| compound | space group | system | theory | remark | density of states within about 0.4 eV of the Fermi level [states/eV per atom] |
|---|---|---|---|---|---|
| NbMo₃Se₄Te₄ | P3m1, no. 156 | I_Te (site 2 of 4), 25% I | rVV10 | doubtful: the average over energy may be far from the value at the Fermi level itself, and can even change the other way | 0.255 |